Simulation summary

Formula & Symmetry & Case & measured & Functional & Remark & Result \\
\hline
hexagonal HgMn4Pb & P-6m2 & +2.4% biaxial strain in the (10-10) plane, other dimensions held & - & LDA & - & density of states within about 0.2 eV of the Fermi level 0.991 states/eV per atom; spin polarisation near the Fermi level 16.93 %; largest spin moment on one atom 3.296 μB \\
Ru3NiSi4 & Pm & -3.6% biaxial strain in the (100) plane, other dimensions held & - & PBEsol & doubtful & energy relative to the unstrained cell 57.93 meV/atom \\
rock-salt gallium antimonide & - & - & - & PBE+D3(BJ) & doubtful: it includes the strain energy of another functional's geometry & energy relative to the R-3m structure -129.8 meV/atom \\
BN & F-43m & - & band gap 6.0 eV (cubic, uncertainty 0.5 eV, X-ray emission spectra) & PBE+D3 & - & computed band gap 4.47 eV \\
orthorhombic CHf2Si & Pmmn & at 6 GPa & - & PBE & - & volume 15.2 Å³ per atom \\
orthorhombic F5LiMn2 & Cmcm & - & - & PBE+U & - & volume 14.2 Å³ per atom \\
anatase-type tin dioxide & I4_1/amd & -1.5% biaxial strain in the (100) plane & unstrained SnO2 (P42/mnm): electron mass 0.3 m_e (density-of-states) & r2SCAN & - & mean electron effective mass 0.25 electron masses \\
AsBiSeTe2 & - & 2D form & - & PBE & - & computed band gap 0.68 eV \\